GGA-PBEsol predicts that a (110) film of AlPd (about 9 Å thick, with Ca for the outermost Al) has a work function of 2.8 eV.
r²SCAN gives PbSb2O6-type CaSb2O6 (P-31m) an E_form of -2.1 eV per atom.